r2SCAN run on Al6As5Sb (R3, rhombohedral), Te substitutional on Sb, site fraction 1/4 finished: lattice parameter a = 7.064 Å, unit cell dimension c = 19.93 Å, average nearest-neighbor distance at the 4-coordinate dopant site = 2.707 Å, lattice volume change on a per-atom basis = 0.132 %